Simulation summary

Task: estimate the r2SCAN meta-GGA result for the iron cobalt zinc carbide Fe2Co4Zn2C [No. 139].
Answer: absorption cross section per unit volume of a small sphere in water from 400 to 700 nm 16 μm²/μm³ and absorption cross section per unit volume of a small sphere in water from 700 to 1350 nm 5.4 μm²/μm³